When the reaction [C8H20NSi]* + HfCl4 → Cl* + [C8H20NSi]HfCl3* at a full inhibitor layer of butyl(dimethylamino)dimethylsilane (bound by SiMe2(nBu)(NMe2) → SiC8H20N* + ½ H2; 2.0 per nm²) on bare W(110) (1.48 nm² cell, gas at 10 Pa) is calculated with transition-state theory on rev-vdW-DF2//r²SCAN+rVV10 (remark: not checked against measurements; from a constrained structure, not a true saddle; the product can fall back, so it assumes a further step that takes 1 s; with estimated vibrations), the log10(net TOF / s⁻¹) at 150 °C, without competing reactions is -20.8, the log10(net TOF / s⁻¹) at 250 °C, without competing reactions is -19.5 and the log10(net TOF / s⁻¹) at 350 °C, without competing reactions is -18.6.

We ran rev-vdW-DF2 on r²SCAN+rVV10 geometries on the reaction Si-O + NH3 → Si-NH2 + H-O of one molecule with one Si-O bond in methylated silica glass (SiCOH) with three Si atoms for every two methyl groups (simulation cell Si27C18O45H54) (at one Si–O–Si linkage of 130°, 1.64 Å breaking bond selected for a low-energy saddle point, target Si bonded to 3 O and 1 C, leaving O to 2 Si) (remark: not checked against measurements; the glass is a bond-switching model) and found that its encounter complex energy relative to the infinitely separated molecule and glass is -0.14 eV.